Relaxed structures from a DFT study of interstitial Ca at the 90° Shockley partial in Si (Fd-3m)

They can include metastable forms and reference structures, such as a clean host or a free molecule. Learned potentials proposed many of the starting structures, and made any amorphous part.

The defect in the dipole's cell (CaSi576, charge -1, net moment 1 μB), relaxed in r2SCAN:
577
Lattice="18.8602 -18.9094 0.0129 21.0645 18.9094 -0.0214 0 0 15.3992" pbc="T T T"
Si 19.643 -16.15 0.017
Si 21.831 -15.348 0.018
Si 15.068 -12.998 0.01
Si 21.737 -12.992 0.013
Si 17.289 -12.208 0.014
Si 23.923 -12.162 0.012
Si 10.557 -9.843 0.012
Si 17.251 -9.845 0.011
Si 23.892 -9.821 0.009
Si 19.474 -9.065 0.011
Si 19.494 -6.709 0.011
Si 26.114 -6.699 0.003
Si 8.264 -5.875 0.007
Si 15.065 -5.897 0.004
Si 21.716 -5.925 0.01
Si 28.33 -5.931 0.023
Si 34.827 -3.662 -0.001
Si 21.799 -3.574 0.012
Si 28.371 -3.585 0.037
Si 15.164 -3.534 0.005
Si 3.683 -2.754 0.018
Si 17.43 -2.761 0.005
Si 24.024 -2.801 0.008
Si 17.738 -0.416 0.013
Si 1.088 0.397 0.031
Si 19.967 0.394 -0.004
Si 20.271 2.74 0.007
Si 34.017 2.699 0.006
Si 7.345 2.793 0.001
Si 13.755 2.89 0.018
Si 22.512 3.55 0.006
Si 36.226 3.546 -0.001
Si 15.967 3.597 0.008
Si 29.341 3.584 0.043
Si 16.026 5.934 0.011
Si 22.629 5.905 0.003
Si 29.371 5.94 0.017
Si 18.238 6.701 0.004
Si 24.867 6.692 0.003
Si 31.634 6.672 -0.005
Si 18.256 9.048 0.007
Si 11.644 9.062 -0.007
Si 24.901 9.056 0.001
Si 13.852 9.821 0.029
Si 20.463 9.845 -0.001
Si 27.132 9.845 0.009
Si 20.427 12.201 -0.002
Si 27.108 12.217 -0.002
Si 16.029 12.917 -0.004
Si 22.634 12.996 -0.006
Si 22.54 15.354 -0.007
Si 18.116 16.126 -0.007
Si 3.354 -0.395 0.08
Si 7.636 0.431 0.071
Si 13.827 12.154 0.063
Si 30.6 -2.873 0.162
Si 13.356 0.608 0.262
Si 31.301 -0.679 0.697
Si 11.143 0.617 1.255
Si 33.439 -0.629 1.709
Si 11.723 -3.423 1.804
Si 10.586 2.868 1.76
Si 16.323 -16.148 1.94
Si 18.524 -15.346 1.943
Si 18.419 -12.992 1.937
Si 25.026 -12.958 1.923
Si 13.903 -12.245 1.934
Si 20.626 -12.203 1.936
Si 13.893 -9.856 1.926
Si 20.586 -9.849 1.933
Si 27.184 -9.817 1.909
Si 16.128 -9.063 1.938
Si 22.794 -9.051 1.935
Si 29.404 -9.094 1.928
Si 9.434 -9.029 1.94
Si 29.394 -6.772 1.936
Si 16.157 -6.691 1.941
Si 22.811 -6.705 1.933
Si 9.438 -6.629 1.927
Si 18.398 -5.915 1.938
Si 25.025 -5.927 1.928
Si 11.686 -5.82 1.867
Si 18.498 -3.555 1.942
Si 25.099 -3.58 1.931
Si 4.837 -3.529 1.948
Si 33.764 -2.93 1.942
Si 20.739 -2.762 1.936
Si 14.055 -2.704 1.908
Si 27.553 -0.469 1.903
Si 21.005 -0.413 1.928
Si 23.248 0.403 1.9
Si 37.723 0.403 1.925
Si 16.981 2.748 1.938
Si 23.613 2.744 1.921
Si 4.079 2.763 1.933
Si 32.743 3.403 1.918
Si 19.207 3.54 1.935
Si 25.892 3.518 1.938
Si 6.231 3.61 1.905
Si 12.722 3.727 1.922
Si 32.732 5.814 1.918
Si 19.311 5.894 1.93
Si 25.991 5.889 1.921
Si 12.742 6.035 1.932
Si 14.959 6.733 1.937
Si 21.532 6.696 1.929
Si 8.345 6.769 1.863
Si 14.958 9.061 1.95
Si 21.564 9.056 1.927
Si 28.269 9.055 1.937
Si 17.161 9.834 1.934
Si 23.787 9.851 1.925
Si 17.125 12.175 1.936
Si 23.76 12.215 1.923
Si 19.314 12.982 1.926
Si 25.982 13.016 1.924
Si 19.217 15.333 1.921
Si 21.401 16.142 1.918
Si 21.092 18.501 1.931
Si 31.591 -6.013 2.027
Si 27.313 -2.812 1.957
Si 7.062 -2.702 1.955
Si 14.537 -0.378 2.008
Si 4.485 0.417 2
Si 16.752 0.396 1.963
Si 30.404 2.667 2.015
Si 28.243 6.663 1.969
Si 31.574 -3.685 2.106
Si 6.798 -0.336 2.106
Si 29.845 0.295 2.359
Si 11.243 -0.342 3.462
Si 34.282 0.346 3.722
Si 9.475 3.685 3.695
Si 26.084 -9.07 3.841
Si 12.775 -9.028 3.843
Si 12.79 -6.632 3.822
Si 24.048 -2.764 3.85
Si 10.663 -2.646 3.752
Si 24.279 -0.414 3.822
Si 36.586 -0.42 3.799
Si 1.11 0.406 3.85
Si 26.491 0.386 3.786
Si 33.985 2.71 3.828
Si 13.698 2.779 3.828
Si 36.21 3.535 3.833
Si 22.639 5.904 3.848
Si 9.454 6.01 3.765
Si 31.611 6.643 3.849
Si 24.88 6.695 3.846
Si 24.917 9.068 3.845
Si 27.15 12.263 3.845
Si 22.624 12.987 3.846
Si 22.523 15.342 3.842
Si 18.112 16.14 3.845
Si 19.648 -16.146 3.868
Si 21.835 -15.342 3.869
Si 15.063 -13.009 3.856
Si 21.734 -12.992 3.862
Si 17.286 -12.215 3.86
Si 23.926 -12.194 3.858
Si 10.55 -9.865 3.858
Si 17.255 -9.852 3.858
Si 23.884 -9.852 3.856
Si 19.479 -9.066 3.858
Si 19.506 -6.708 3.857
Si 26.08 -6.743 3.854
Si 28.296 -6.039 3.857
Si 15.047 -5.874 3.863
Si 21.727 -5.912 3.857
Si 8.325 -5.798 3.861
Si 28.311 -3.73 3.869
Si 21.825 -3.559 3.853
Si 34.825 -3.629 3.896
Si 15.121 -3.5 3.87
Si 8.316 -3.384 3.852
Si 3.658 -2.761 3.863
Si 17.407 -2.75 3.869
Si 3.341 -0.402 3.87
Si 17.715 -0.403 3.928
Si 13.439 0.422 3.9
Si 19.974 0.391 3.885
Si 20.28 2.738 3.858
Si 26.992 2.706 3.873
Si 7.301 2.895 3.856
Si 15.916 3.548 3.859
Si 22.526 3.542 3.85
Si 29.366 5.828 3.902
Si 16.003 5.9 3.861
Si 18.221 6.679 3.855
Si 11.648 6.773 3.853
Si 18.246 9.028 3.855
Si 11.638 9.093 3.861
Si 13.858 9.813 3.882
Si 20.452 9.835 3.853
Si 27.153 9.874 3.855
Si 13.839 12.137 3.918
Si 20.418 12.19 3.85
Si 16.023 12.941 3.869
Si 30.451 -2.876 4.037
Si 29.319 3.427 3.964
Si 7.712 0.606 4.122
Si 29.885 -0.635 4.573
Si 9.916 0.609 5.123
Si 27.663 -0.608 5.533
Si 10.453 2.853 5.627
Si 11.711 -3.435 5.737
Si 33.411 -0.44 5.732
Si 37.709 0.396 5.714
Si 8.359 6.749 5.715
Si 21.112 18.509 5.747
Si 16.299 -16.155 5.785
Si 18.508 -15.356 5.791
Si 18.412 -12.998 5.788
Si 25.025 -12.943 5.796
Si 13.936 -12.207 5.78
Si 20.621 -12.209 5.788
Si 20.581 -9.854 5.786
Si 13.909 -9.832 5.767
Si 27.191 -9.827 5.762
Si 16.142 -9.053 5.78
Si 22.789 -9.061 5.78
Si 29.398 -9.064 5.797
Si 9.432 -9.042 5.785
Si 16.171 -6.687 5.777
Si 22.803 -6.715 5.783
Si 29.388 -6.74 5.806
Si 9.436 -6.642 5.782
Si 18.412 -5.913 5.781
Si 25.013 -5.942 5.778
Si 11.68 -5.83 5.76
Si 18.519 -3.557 5.78
Si 25.066 -3.606 5.781
Si 4.822 -3.543 5.777
Si 27.277 -2.894 5.774
Si 20.763 -2.758 5.78
Si 33.699 -2.803 5.79
Si 7.033 -2.704 5.768
Si 14.015 -2.698 5.818
Si 21.062 -0.412 5.79
Si 4.327 0.411 5.82
Si 16.587 0.403 5.848
Si 23.295 0.402 5.773
Si 16.968 2.743 5.786
Si 23.61 2.748 5.778
Si 4.084 2.774 5.781
Si 19.201 3.533 5.779
Si 25.877 3.535 5.777
Si 32.852 3.511 5.783
Si 6.241 3.632 5.8
Si 12.669 3.581 5.755
Si 12.71 5.927 5.763
Si 19.309 5.89 5.778
Si 25.983 5.899 5.774
Si 32.78 5.885 5.771
Si 14.924 6.691 5.786
Si 21.534 6.688 5.774
Si 28.235 6.671 5.799
Si 14.94 9.031 5.803
Si 21.564 9.047 5.773
Si 28.264 9.056 5.779
Si 17.151 9.806 5.78
Si 23.786 9.84 5.77
Si 17.125 12.147 5.779
Si 23.756 12.203 5.766
Si 19.308 12.982 5.773
Si 25.974 13.005 5.765
Si 19.218 15.34 5.771
Si 21.406 16.146 5.769
Si 31.595 -6.003 5.851
Si 31.569 -3.679 5.913
Si 6.535 -0.37 5.881
Si 14.268 -0.339 5.947
Si 30.627 2.683 5.88
Si 31.228 0.378 6.191
Si 9.82 -0.37 7.309
Si 26.758 0.344 7.546
Si 10.413 -2.678 7.594
Si 24.439 -0.412 7.645
Si 34.515 0.37 7.612
Si 9.471 3.677 7.587
Si 9.446 6 7.642
Si 19.645 -16.149 7.716
Si 21.833 -15.346 7.717
Si 15.069 -12.996 7.711
Si 21.739 -12.99 7.712
Si 17.29 -12.204 7.714
Si 23.924 -12.16 7.712
Si 10.549 -9.859 7.712
Si 17.256 -9.84 7.711
Si 23.894 -9.819 7.709
Si 19.48 -9.056 7.71
Si 12.782 -9.05 7.694
Si 26.102 -9.035 7.687
Si 12.811 -6.667 7.672
Si 19.507 -6.697 7.711
Si 26.116 -6.695 7.703
Si 8.263 -5.876 7.705
Si 15.063 -5.899 7.704
Si 21.732 -5.905 7.709
Si 28.329 -5.926 7.726
Si 28.368 -3.579 7.737
Si 34.804 -3.641 7.691
Si 8.19 -3.504 7.695
Si 15.164 -3.535 7.704
Si 21.834 -3.548 7.71
Si 3.684 -2.753 7.717
Si 17.432 -2.761 7.704
Si 24.065 -2.751 7.704
Si 17.741 -0.415 7.711
Si 36.726 -0.414 7.664
Si 1.096 0.399 7.729
Si 19.975 0.394 7.691
Si 20.276 2.741 7.705
Si 27.024 2.702 7.665
Si 34.012 2.706 7.711
Si 7.346 2.793 7.7
Si 13.753 2.89 7.717
Si 29.327 3.445 7.738
Si 22.521 3.545 7.702
Si 36.222 3.549 7.702
Si 15.965 3.597 7.708
Si 29.364 5.842 7.715
Si 16.025 5.933 7.71
Si 22.631 5.902 7.701
Si 11.651 6.739 7.684
Si 18.238 6.7 7.703
Si 24.87 6.686 7.7
Si 31.608 6.651 7.695
Si 18.257 9.045 7.705
Si 11.643 9.063 7.693
Si 24.901 9.052 7.698
Si 13.85 9.823 7.729
Si 20.463 9.845 7.698
Si 27.131 9.846 7.701
Si 20.428 12.2 7.696
Si 27.106 12.217 7.692
Si 16.02 12.933 7.693
Si 22.635 12.996 7.693
Si 22.542 15.354 7.691
Si 18.101 16.13 7.692
Si 3.359 -0.394 7.779
Si 7.636 0.431 7.77
Si 13.823 12.157 7.764
Si 30.584 -2.846 7.871
Si 13.352 0.608 7.962
Si 31.124 -0.601 8.386
Si 11.141 0.617 8.955
Si 33.339 -0.612 9.369
Si 11.722 -3.424 9.503
Si 10.585 2.868 9.46
Si 16.328 -16.147 9.636
Si 18.528 -15.344 9.641
Si 18.422 -12.989 9.636
Si 25.027 -12.958 9.622
Si 13.896 -12.251 9.634
Si 20.63 -12.199 9.635
Si 13.89 -9.86 9.626
Si 20.591 -9.844 9.632
Si 27.184 -9.817 9.608
Si 16.127 -9.064 9.637
Si 29.403 -9.094 9.629
Si 9.431 -9.03 9.636
Si 22.799 -9.043 9.634
Si 29.392 -6.773 9.636
Si 16.159 -6.69 9.639
Si 22.82 -6.694 9.633
Si 9.437 -6.63 9.625
Si 18.402 -5.912 9.636
Si 25.035 -5.908 9.629
Si 11.685 -5.821 9.565
Si 18.506 -3.551 9.64
Si 25.119 -3.557 9.63
Si 4.838 -3.529 9.645
Si 33.739 -2.905 9.633
Si 20.751 -2.755 9.63
Si 14.054 -2.704 9.607
Si 21.035 -0.406 9.612
Si 27.598 -0.424 9.588
Si 23.295 0.397 9.56
Si 37.727 0.404 9.604
Si 16.98 2.748 9.636
Si 23.628 2.742 9.618
Si 4.08 2.763 9.632
Si 32.73 3.393 9.627
Si 19.207 3.539 9.631
Si 25.913 3.509 9.611
Si 6.232 3.61 9.604
Si 12.721 3.727 9.622
Si 32.723 5.808 9.616
Si 19.311 5.893 9.629
Si 25.994 5.882 9.615
Si 12.742 6.035 9.632
Si 14.959 6.733 9.636
Si 21.533 6.695 9.626
Si 28.244 6.666 9.64
Si 8.345 6.769 9.563
Si 14.959 9.06 9.647
Si 21.565 9.054 9.625
Si 28.265 9.055 9.622
Si 17.161 9.834 9.628
Si 23.787 9.85 9.621
Si 17.125 12.175 9.624
Si 23.761 12.214 9.62
Si 19.314 12.983 9.621
Si 25.983 13.015 9.62
Si 19.216 15.333 9.612
Si 21.401 16.142 9.613
Si 21.094 18.501 9.62
Si 31.585 -6.008 9.727
Si 27.335 -2.78 9.664
Si 7.062 -2.702 9.654
Si 14.535 -0.378 9.705
Si 4.487 0.417 9.699
Si 16.75 0.396 9.658
Si 30.379 2.664 9.726
Si 31.558 -3.681 9.804
Si 6.799 -0.336 9.806
Si 29.786 0.362 10.045
Si 11.242 -0.341 11.162
Si 34.293 0.336 11.36
Si 26.464 0.406 11.441
Si 9.475 3.685 11.395
Si 26.086 -9.066 11.541
Si 12.775 -9.024 11.541
Si 12.791 -6.629 11.52
Si 24.046 -2.761 11.547
Si 10.663 -2.646 11.451
Si 24.261 -0.409 11.519
Si 36.596 -0.421 11.473
Si 1.11 0.405 11.543
Si 33.995 2.701 11.518
Si 13.698 2.78 11.528
Si 22.526 3.541 11.541
Si 36.216 3.532 11.53
Si 22.64 5.904 11.546
Si 9.454 6.009 11.465
Si 24.88 6.696 11.537
Si 31.61 6.654 11.543
Si 24.917 9.069 11.541
Si 27.152 9.877 11.544
Si 20.419 12.19 11.547
Si 27.15 12.264 11.541
Si 22.625 12.986 11.543
Si 22.523 15.342 11.538
Si 18.115 16.138 11.536
Si 19.65 -16.146 11.566
Si 21.836 -15.341 11.568
Si 15.064 -13.011 11.552
Si 21.735 -12.991 11.561
Si 17.287 -12.216 11.558
Si 23.927 -12.193 11.557
Si 10.551 -9.857 11.556
Si 17.256 -9.852 11.556
Si 23.886 -9.85 11.555
Si 19.479 -9.065 11.556
Si 19.506 -6.708 11.556
Si 26.082 -6.737 11.553
Si 28.299 -6.033 11.558
Si 15.048 -5.872 11.561
Si 21.727 -5.911 11.556
Si 8.325 -5.797 11.56
Si 28.319 -3.723 11.569
Si 21.824 -3.558 11.552
Si 34.83 -3.637 11.566
Si 15.122 -3.498 11.568
Si 8.315 -3.383 11.552
Si 3.658 -2.763 11.561
Si 17.408 -2.75 11.565
Si 3.341 -0.403 11.568
Si 17.718 -0.403 11.619
Si 13.44 0.422 11.599
Si 19.978 0.391 11.566
Si 20.281 2.739 11.554
Si 26.99 2.722 11.572
Si 7.301 2.895 11.556
Si 15.916 3.547 11.558
Si 29.306 3.492 11.645
Si 16.004 5.9 11.56
Si 29.355 5.875 11.585
Si 18.221 6.679 11.553
Si 11.648 6.772 11.553
Si 18.247 9.029 11.551
Si 11.639 9.092 11.56
Si 13.859 9.811 11.579
Si 20.453 9.834 11.55
Si 13.841 12.134 11.611
Si 16.026 12.935 11.557
Si 30.455 -2.85 11.747
Si 7.711 0.605 11.823
Si 29.895 -0.591 12.268
Si 9.915 0.609 12.823
Si 27.564 -0.633 13.186
Si 10.454 2.853 13.327
Si 11.713 -3.432 13.436
Si 33.56 -0.5 13.402
Si 37.711 0.394 13.401
Si 8.359 6.749 13.415
Si 21.114 18.508 13.441
Si 16.303 -16.157 13.482
Si 18.51 -15.358 13.49
Si 18.411 -13 13.487
Si 25.025 -12.943 13.495
Si 13.941 -12.204 13.477
Si 20.62 -12.211 13.486
Si 20.578 -9.857 13.485
Si 13.91 -9.829 13.466
Si 27.192 -9.827 13.461
Si 16.142 -9.053 13.479
Si 22.786 -9.065 13.48
Si 29.399 -9.065 13.496
Si 9.434 -9.034 13.483
Si 16.168 -6.688 13.476
Si 22.796 -6.72 13.483
Si 29.392 -6.741 13.503
Si 9.438 -6.637 13.481
Si 31.601 -6.009 13.547
Si 18.408 -5.916 13.479
Si 25.007 -5.95 13.478
Si 11.682 -5.827 13.459
Si 18.511 -3.561 13.478
Si 25.05 -3.616 13.48
Si 4.822 -3.545 13.478
Si 27.264 -2.919 13.478
Si 33.735 -2.854 13.485
Si 20.752 -2.763 13.477
Si 7.032 -2.705 13.468
Si 14.017 -2.697 13.517
Si 21.032 -0.417 13.484
Si 4.324 0.41 13.52
Si 16.592 0.403 13.545
Si 23.25 0.411 13.453
Si 16.969 2.743 13.485
Si 4.083 2.773 13.481
Si 23.594 2.753 13.479
Si 30.635 2.75 13.518
Si 19.203 3.533 13.477
Si 32.875 3.517 13.474
Si 6.24 3.631 13.499
Si 12.669 3.581 13.455
Si 25.849 3.556 13.454
Si 12.711 5.927 13.463
Si 19.309 5.891 13.477
Si 25.977 5.915 13.474
Si 32.785 5.894 13.463
Si 14.925 6.69 13.486
Si 21.534 6.688 13.472
Si 28.225 6.701 13.485
Si 14.941 9.031 13.502
Si 21.564 9.048 13.473
Si 28.261 9.077 13.477
Si 17.152 9.805 13.477
Si 23.787 9.839 13.469
Si 17.127 12.146 13.473
Si 23.755 12.203 13.466
Si 19.31 12.981 13.471
Si 25.975 13.001 13.466
Si 19.221 15.338 13.465
Si 21.407 16.145 13.465
Si 31.584 -3.685 13.599
Si 6.533 -0.371 13.582
Si 14.272 -0.338 13.645
Si 31.444 0.368 13.799
Si 9.82 -0.369 15.009
Ca 29.142 0.813 15.1
Si 10.414 -2.677 15.294
Si 26.498 0.309 15.282
Si 34.558 0.368 15.32
Si 9.471 3.677 15.287
Si 9.446 6 15.341
Si 12.789 -9.041 15.394
Si 26.101 -9.039 15.386
Si 12.814 -6.661 15.372
Si 8.191 -3.503 15.396
Si 24.269 -0.461 15.363
Si 36.759 -0.416 15.368
Si 26.945 2.74 15.365
Si 11.652 6.739 15.384
